[r2SCAN meta-GGA] AsGaGeRu3 in Amm2: formation energy = -0.23 eV atom⁻¹
[r2SCAN+U+rVV10] SnWO4 in P213: formation energy = -1.92 eV atom⁻¹ [experiment: SnWO4 (phase not stated): formation enthalpy -1163 kJ/mol (298 K)]
[r2SCAN meta-GGA] Au3MgNiPt5 in C2/m: formation energy = -0.22 eV atom⁻¹
[r2SCAN meta-GGA] double perovskite CoNbO6Sr2 in Fm-3m: formation energy = -2.77 eV atom⁻¹